First-principles data

compound	space group	case	method	remark	Marcus capture barrier (electron capture at charge +2) [eV]	classical capture barrier from the configuration-coordinate curves (hole capture at charge +1) [eV]	Marcus capture barrier (hole capture at charge +1) [eV]
α-quartz SiO2	P3221	P on Si's site next to a vacancy of O, net spin 1 μB at charge +2 and 0 μB at charge +1, in a metastable form at charge +1	HSE06 hybrid DFT	such barriers missed their lab check, and real ones can be far lower	2.31	0.00	0.00